## antimony oxysulfide (Sb₂OS₂) (No. 12)
DD-r²SCANH results
calculated bandgap energy: 2.08 eV

## intermetallic YPd₂Sn (No. 194)
HISS results
calculated bandgap energy: 0.00 eV
experiment: YPd2Sn (D0_3 (BiF3 type), Fm-3m): band gap 0 eV (a metal, no gap)

## (1 0 0) CdZn₂SeTe₂ surface (No. 119), thickness t = 6.4 Å
HSEsol results
calculated bandgap energy: 2.04 eV

## CdBe2Se3 (Cc)
HSE06 results
calculated bandgap energy: 3.36 eV

## intermetallic PdNi₂ (No. 71)
r²SCAN results
calculated bandgap energy: 0.00 eV

## cesium copper manganese chloride Cs₂CuMnCl₆ (No. 139), (1 0 0) surface, thickness t = 10.8 Å
PBEsol+DMFT results
calculated bandgap energy: 0.00 eV

## lithium hafnium chloride (Li₂HfCl₆) (No. 148)
HISS results
calculated bandgap energy: 6.28 eV

## chromium rhodium nitride Cr₂RhN (No. 160)
HSE06 results
calculated bandgap energy: 0.00 eV

## intermetallic Pd₈ZnIn₂, thin (110)-oriented layer, thickness t ≈ 12 Å (ordered-cell indices), Cd substitution at the outermost In sites
PBEsol results
calculated bandgap energy: 0.00 eV

## caesium hexafluorobromate (CsBrF₆) (No. 166)
WC results
calculated bandgap energy: 4.21 eV

## (1 1 0) intermetallic Ba₂LaAu surface (No. 99), thickness t = 8.3 Å
r²SCAN results
calculated bandgap energy: 0.00 eV

## In2Te (C2/m), (001) surface, 12.4 Å film
optPBE-vdW results
calculated bandgap energy: 0.00 eV